Simulation summary

tetragonal SnZn2Sb2 (100) [I4cm, No. 108], 12.5 Å thick film / BLYP (remark: doubtful: it includes the strain energy of another functional's geometry) / surface energy 0.08 J/m²
BaPdNiGa [R3m], (11-20) surface, 4.3 Å film / r2SCAN meta-GGA / surface energy 0.97 J/m²
tetragonal In2Ga2AlSb5 (100) [I-4m2, No. 119], 8.9 Å thick film / r2SCAN meta-GGA / surface energy 0.50 J/m²
hexagonal Pd6InBi2 (10-10) [P-62m, No. 189], 19.5 Å thick film / DFT (PBEsol) / surface energy 1.09 J/m²
rhombohedral MgHfO3 (10-11) [R-3, No. 148], 4.4 Å thick film / HSE06 hybrid DFT / surface energy 0.85 J/m²
tetragonal Fe2NiGa (100) [I4/mmm, No. 139], 5.2 Å thick film / DFT (PBEsol) / surface energy 2.36 J/m²
rhombohedral InSbTe2 (11-20) [R3m, No. 160], 6.4 Å thick film / r2SCAN meta-GGA / surface energy 0.27 J/m²
hexagonal MnFeAs (10-10) [P-62m, No. 189], 21.4 Å thick film / r2SCAN meta-GGA / surface energy 1.34 J/m²
tetragonal MgLaYAg (110) [P4mm, No. 99], 10.6 Å thick film / vdW-DF-C09 (remark: doubtful: it includes the strain energy of another functional's geometry) / surface energy 1.21 J/m²
Sr4RhAg2 [C2/m], (110) surface, 13.2 Å film / MACE-MPA-0 (machine-learned potential) / surface energy 0.50 J/m²
hexagonal GaAl5 (11-20) [P-6m2, No. 187], 8.5 Å thick film / optB88-vdW (remark: doubtful: it includes the strain energy of another functional's geometry) / surface energy 0.86 J/m²
tetragonal BaMnRhP2 (100) [I-4m2, No. 119], 7.8 Å thick film / HSE06 hybrid DFT (remark: doubtful: it includes the strain energy of another functional's geometry) / surface energy 0.21 J/m²
monoclinic AuZn5 (010) [P2_1/m, No. 11], 12.0 Å thick film / DFT (PBEsol) / surface energy 1.07 J/m²
tetragonal Y3ScIn4 (110) [P4/mmm, No. 123], 10.3 Å thick film / r2SCAN meta-GGA / surface energy 0.95 J/m²
tetragonal Sc4AgZn (110) [P4/mmm, No. 123], 9.2 Å thick film / PET-OMat-S (machine-learned potential) / surface energy 0.97 J/m²
trigonal K2MgCoH6 (11-20) [P-3m1, No. 164], 8.6 Å thick film / SG4 (remark: doubtful: it includes the strain energy of another functional's geometry) / surface energy 0.26 J/m²
tetragonal KTaN2 (110) [I-42d, No. 122], 8.2 Å thick film / DFT (PBEsol) / surface energy 1.77 J/m²
tetragonal Cs2NiBr5 (100) [I4mm, No. 107], 18.8 Å thick film / HSE06 hybrid DFT (remark: doubtful: it includes the strain energy of another functional's geometry) / surface energy 0.09 J/m²
orthorhombic IrSbS (100) [Pca2_1, No. 29], 12.1 Å thick film / PET-OMAD-S (machine-learned potential) / surface energy 1.22 J/m²
tetragonal In3PAs2 (100) [I-4m2, No. 119], 4.3 Å thick film / DFT (PBEsol) / surface energy 0.50 J/m²
monoclinic ordered Ga0.6Al0.4Sb (100) [C2, No. 5], 19.4 Å thick film / rev-vdW-DF2 (remark: doubtful: it includes the strain energy of another functional's geometry) / surface energy 0.79 J/m²
Li9BiSb2 [Immm], (001) surface, 6.9 Å film / HISS+SOC (remark: doubtful: it includes the strain energy of another functional's geometry) / surface energy 0.59 J/m²
rhombohedral RbSbTe2 (11-20) [R3m, No. 160], 6.7 Å thick film / WC (remark: doubtful: it includes the strain energy of another functional's geometry) / surface energy 0.41 J/m²
AlB2-type CrB2 [P6/mmm], (10-11) surface, 9.6 Å film / DFT (PBEsol) / surface energy 1.42 J/m²